Calculated properties

UHCl$_{2}$ in P6$_{3}$/mmc, no. 194; r2SCAN+rVV10; in-plane electron effective mass m*$_{ab}$ 2.5 mₑ; effective mass of electrons along the crystallographic c axis 5.4 mₑ
RuTl₂Cl₆ in I4/mmm, no. 139; r2SCAN+rVV10; in-plane electron effective mass m*$_{ab}$ 5.3 mₑ; effective mass of electrons along the crystallographic c axis 6.2 mₑ